Computed values

DFT (r2SCAN) predicts that neutral O_i in Ga2InAs3 (Pm) (24-site supercell, all Δμ = 0 relative to the elemental phases) has a ΔEf of -0.96 eV.